DFT results

Compound; System; Theory; Remark; Electron affinity [eV]
Mo3SeS2Te3; sheet; HSE06; doubtful; 3.89